{"formula": "Sr6Mg5In", "sg": "Cmmm", "xc": "r²SCAN", "L* value": 83, "a*": -3, "CIELAB b*": 4, "C*": 5}
{"formula": "tetragonal CaGa2Al2", "sg": "P4/nmm", "xc": "r²SCAN", "L* value": 81, "a*": 2, "CIELAB b*": -5, "C*": 5}